Compound	Symmetry	System	Method	μ(Li) at the transition state [Bohr magnetons]	Relaxation volume at the saddle point [Å3]	Closest Li-Al contact in the saddle-point configuration [Å]	Closest Li-Ru contact in the saddle-point configuration [Å]
tetragonal Al3 Ru2	I4/mmm	vacancy-assisted Li migration, occupying the Ru lattice site, associated with a missing Ru atom	DFT (r2SCAN)	0	6.9	2.61	2.96